Calculated properties

When AgMnCdAlO4 in I-4 is calculated with PET-OMat-S (machine-learned potential), the polycrystalline shear modulus in the Voigt-Reuss-Hill approximation is 25.29 GPa, the isotropic Young's modulus in the Voigt–Reuss–Hill (VRH) scheme is 70.17 GPa, the maximum zone-centre phonon frequency ω_max of the modelled cell is 677.5 1/cm, the mixing energy relative to AgCd2AlO4 and AgMn2AlO4 in the I-42m structure is -6.601 meV per atom and the ν_H is 0.387.
When LiGaSeS in I2_12_12_1 is calculated with CHGNet 0.3.0 (machine-learned potential), the V/N is 22.3 Å^3/atom.
We ran DFT (PBEsol) on tin sesquioxide in R-3 and found that its V/N is 17.1 Å^3/atom.
We ran DFT (PBEsol) on In4SbPBi2 in I-4 and found that its V/N is 33.5 Å^3/atom.
We ran r2SCAN meta-GGA on Pb3SnSe4 in R-3m (remark: without LO-TO splitting) and found that its highest-frequency Γ mode without LO–TO splitting is 156 1/cm.
When SnMo3S2Se6 in P3m1 is calculated with rVV10, the V/N is 21.7 Å^3/atom.
We ran DFT-LDA on Al2Sn2Se3S in Fmm2 (uniaxial strain ε = -1.5% along [010]) and found that its V/N is 24.0 Å^3/atom.
We ran DFT (PBEsol) on YMnSi in P4/nmm (remark: without LO-TO splitting) and found that its highest-frequency Γ mode without LO–TO splitting is 365 1/cm.